{"formula": "monoclinic O₂Zr", "sg": "P2₁/c", "case": "Fe hopping between interstitial positions, path: the lowest for long-range travel along one line, charge +3", "xc": "HSE", "remark": "a change of spin could lower the barrier; a rival form or path lies close; not checked against measurements", "ΔVm (> 0 if the migration barrier rises under compression) [Å^3]": 6.7}
{"formula": "α-cristobalite SiO2(101) with 4.9 single silanols per nm²", "case": "band of the umbrella of CH3 bonded to Hf (one mode per cell) at the reacting site after the step O-H* + Hf(MeCp)2Me(OMe) → O-Hf(MeCp)Me(OMe)* + MeCpH, 1.6 nm² cell", "xc": "r²SCAN+rVV10", "remark": "such values missed their lab check in r2SCAN+rVV10; the product may have lower forms", "wave number (harmonic) [cm-1]": 1165, "ν̃_harm with H replaced by ²H [cm-1]": 912}
{"formula": "ZnO", "sg": "P63mc", "case": "Hg on Zn's site at the threading screw (c-type) dislocation, Burgers vector [0001], line along [0001], lowest core structure found, one defect per 10.4 Å of line", "xc": "HSE06 on r²SCAN geometries", "remark": "the same calculation in r2SCAN missed its lab check in Si", "binding energy to the dislocation in charge state 0 (positive = attractive) [eV]": 1.23}
{"formula": "Si0.5Ge0.5(100)-(2×1), with one H on each dimer atom", "case": "surface Si atom (bonded to 2 Ge, and to N of the adsorbate; level with the adsorbate-free surface's top heavy atom) beside intact adsorbed NH, coverage 0.82 per nm²", "xc": "r²SCAN on r²SCAN+rVV10 geometries", "remark": "one random arrangement of the alloy; at best metastable, as a reacted form is lower; a bond of the surface opens", "Bader atomic charge q(Si) in the electronic ground state [e]": 1.38, "QTAIM charge of Si in the presence of the core hole, including the hole's charge [e]": 0.78}
{"formula": "non-crystalline In-Zn oxide of metal composition In:Zn = 1:5", "case": "O atom (neighbours Zn at 2.02 Å (which has 3 O), Zn at 2.05 Å (4 O), Zn at 2.08 Å (4 O), Zn at 2.11 Å (4 O), Zn at 2.17 Å (4 O); 2.75 Å from the defect) at an O vacancy (charge 0; the missing O was bonded to 4 Zn; nearest metals Zn at 1.7 Å, Zn at 1.8 Å, Zn at 1.9 Å, Zn at 2.1 Å and Zn at 3.2 Å)", "xc": "r²SCAN with half a core hole", "remark": "such values missed their lab check; a learned potential made the glass; it may ionize in a larger cell", "O K-edge onset energy relative to that of the same atom in the defect-free cell [eV]": -0.58, "shift in the center of gravity of the O K-edge absorption relative to the same atom without the defect [eV]": -0.19}
{"formula": "Mo(110) surface with a 1/2 ML (2×1) oxygen overlayer in threefold sites", "case": "C atom (in C12H10Co2O6; bonded to H, C and 2 Co) of reacted dicobalt hexacarbonyl tert-butylacetylene (rearranged), at a coverage of 0.55/nm²", "xc": "r²SCAN ΔSCF on r²SCAN+rVV10 geometries", "remark": "not checked against measurements; other products may be lower", "core-level C 1s binding-energy shift (relative to C bonded to H, C and 2 Co in gaseous CCTBA, after adding the adsorbate-free surface's work function) [eV]": -1.10, "initial-state part of the C 1s shift (relative to C bonded to H, C and 2 Co in gaseous CCTBA, after adding the adsorbate-free surface's work function) [eV]": 0.98, "final-state (screening) part of the C 1s shift (relative to C bonded to H, C and 2 Co in gaseous CCTBA, after adding the adsorbate-free surface's work function) [eV]": -2.08}
{"formula": "zinc-blende SZn", "case": "sulfur divacancy (v_S–v_S), charge 0, atom: Zn with 3 S at 2.26 to 2.27 Å, 2.7 Å from the defect", "xc": "r²SCAN", "ground-state q_Bader(Zn) [e]": 0.88, "change in Zn Bader charge relative to the perfect crystal [e]": -0.06}
{"formula": "CoSi₂", "sg": "Fm3̄m", "case": "brittle cleavage along a (111) sheet of B solutes occupying Si lattice sites, fluorite prototype, 2.05 B/nm² or 1 per 4 primitive cells in the plane, uncharged cell, cleavage between planes with d = 1.53 Å, Si outermost on both fracture surfaces", "xc": "r²SCAN+rVV10 on r²SCAN geometries", "remark": "not checked against measurements", "change in relaxed work of separation per B atom (bulk-to-surface segregation energy, negative if embrittling) [eV]": -0.53, "change in relaxed work of separation ΔW_sep/W_sep,0 relative to the pure crystal [%]": -4.5, "ideal work of separation to form two relaxed surfaces [J/m2]": 3.67}
{"formula": "an Al vacancy near the interface of SiO2 on the polar faces of Al0.25Ga0.75N", "case": "3.1 Å into the Al0.25Ga0.75N from interface 1, the metal face, (0001), of Al0.25Ga0.75N against SiO2, at a site bonded to 4 N", "xc": "HISS", "remark": "one site in one model; shallow levels aren't counted; the defect moves or rebonds away from this site; includes a wider rearrangement of the stack; a broken-symmetry spin state", "stable charge state at the VBM of Al₀.₂₅Ga₀.₇₅N [e]": 4, "stable charge state for the Fermi level at the Al₀.₂₅Ga₀.₇₅N conduction band minimum [e]": -3}
{"formula": "monoclinic HfO2", "sg": "P21/c", "case": "interstitial Mg, charge +2, no free-carrier scattering, 1e20 defects/cm³, axes a < b < c", "xc": "PBEsol (partly with r²SCAN force constants) + T-matrix and Boltzmann transport", "remark": "the same calculation in r2SCAN missed its lab check on dopants that give free carriers; the defect's scattering is probably a little low; the host's anharmonic force constants fit less well than usual", "κL along a at 300 K [W m⁻¹ K⁻¹]": 10.7, "lattice contribution to the thermal conductivity along [010] at 300 K [W m⁻¹ K⁻¹]": 12.0, "lattice contribution to the thermal conductivity normal to both the a and b axes at 300 K [W m⁻¹ K⁻¹]": 9.29}
{"formula": "Co", "sg": "Fm-3m", "case": "interstitial P, ferromagnetic, another low site, P next to 6 Co, host Co displaced off the lattice sites, 1.32 Å from the nearest ideal Co site", "xc": "PBEsol on rescaled RPBE geometries", "remark": "not checked against measurements", "energy relative to RPBE's most stable site (P next to 6 Co), without zero-point energy [eV]": -0.03}
{"formula": "BAs (space group F-43m) doped with Te to 1.1×10²¹ cm⁻³ (3.12% substitution of As)", "case": "periodic charge-neutral doping, pristine r2SCAN lattice constants, SOC not included", "xc": "r²SCAN", "remark": "not checked against measurements", "Fermi velocity relative to that of the undoped band, corrected for supercell zone folding": 0.99, "unfolded-band spectral weight at kF [%]": 96, "Te character of the band at the Fermi surface [%]": 7.2, "contribution of the replaced host atom to the band at the Fermi surface before doping [%]": 1.7}